Simulation summary

[rev-vdW-DF2//r2SCAN+rVV10] α-cristobalite SiO2(101) with 4.9 single silanols per nm², reaction O-MoCl4* + AlEt3 → O-MoEtCl3* + AlEt2Cl (ligand swap with a co-reactant; following O-H* + MoCl5 → O-MoCl4* + HCl; the grafted Mo is bonded to one O of the surface), 1.63 nm² cell (remark: not checked against measurements; its electronic state is in doubt): adsorption energy before reaction (negative if bound) = -1.01 eV
[HSE06-D3(BJ)//r2SCAN+rVV10 with a ωB97M-V cluster correction] Si(100)-(2×1), with one Cl on each dimer atom, etch step (*Ge)(*Si)SiCl2 + HCl(g) → (*Si)SiCl3 + *GeH (HCl breaking the Si-Ge back bond; once the site has reacted with 1 Cl2; Ge in place of one of the site's Si neighbours), 1.18 nm² cell (remark: not checked against measurements; includes the strain of a crowded layer): adsorption energy before reaction (negative if bound) = -0.13 eV, reaction energy (from the separated reactants to the product) = -0.99 eV
[RPBE//r2SCAN+rVV10] (100) surface of Si₀.₅Ge₀.₅ in the 2×1 reconstruction with one H at each end of every dimer, etch step (*Ge)(*GeH)(*Si)Si(OH) + H2O(g) → (*GeH)(*Si)Si(OH)2 + *GeH (H2O breaking the Si-Ge back bond), target Si bound before the step to O at 1.66 Å, another Si at 2.36 Å and two Ge neighbours at 2.40 and 2.47 Å, 2.40 Å bond severed, in-plane cell area 1.22 nm² (remark: not checked against measurements; one random arrangement of the alloy): adsorption energy before reaction (negative if bound) = -0.15 eV, reaction energy (from the separated reactants to the product) = 0.36 eV, reaction energy (from the separated reactants to the product, at the best site found) = 0.33 eV